{"formula": "CuCd2AlS4", "sg": "I-4", "xc": "r2SCAN meta-GGA", "r2SCAN electronic dielectric constant": 5.90}
{"formula": "chalcopyrite CuGaTe2", "measured": "electronic permittivity = 8 (chalcopyrite, from refractive index squared)", "xc": "r2SCAN meta-GGA", "r2SCAN electronic dielectric constant": 11.46}
{"formula": "SrCu2O2", "sg": "I41/amd", "xc": "r2SCAN meta-GGA", "r2SCAN electronic dielectric constant": 5.53}
{"formula": "Mg2CdZn2Te5", "sg": "I-4m2", "xc": "r2SCAN meta-GGA", "r2SCAN electronic dielectric constant": 6.48}
{"formula": "ZnGa4As4S", "sg": "R3m", "xc": "r2SCAN meta-GGA", "r2SCAN electronic dielectric constant": 10.09}
{"formula": "B20 OsSi", "xc": "r2SCAN meta-GGA", "r2SCAN electronic dielectric constant": 20.99}
{"formula": "NbBO4", "sg": "I41/amd", "xc": "r2SCAN meta-GGA", "r2SCAN electronic dielectric constant": 5.45}
{"formula": "wurtz-stannite Cu2CdSiS4", "xc": "r2SCAN meta-GGA", "r2SCAN electronic dielectric constant": 6.73}
{"formula": "CuBe2GaSe4", "sg": "I-42m", "xc": "r2SCAN meta-GGA", "r2SCAN electronic dielectric constant": 6.96}
{"formula": "Cd2Sn2AsP3", "sg": "C2", "xc": "r2SCAN meta-GGA", "r2SCAN electronic dielectric constant": 11.52}
{"formula": "In2GeS4", "sg": "C2/m", "xc": "r2SCAN meta-GGA", "r2SCAN electronic dielectric constant": 10.15}
{"formula": "alpha-Hf2O(PO4)2", "sg": "C2/m", "xc": "r2SCAN meta-GGA", "r2SCAN electronic dielectric constant": 3.12}
{"formula": "MgZn3Te4", "sg": "I-42m", "xc": "r2SCAN meta-GGA", "r2SCAN electronic dielectric constant": 6.99}
{"formula": "Nd3Cu3Sb4", "sg": "I-43d", "xc": "r2SCAN meta-GGA", "r2SCAN electronic dielectric constant": 23.41}
{"formula": "anosovite-type Ta3N5", "xc": "r2SCAN meta-GGA", "r2SCAN electronic dielectric constant": 9.38}
{"formula": "Sn3WO6", "sg": "R-3", "xc": "r2SCAN meta-GGA", "r2SCAN electronic dielectric constant": 9.63}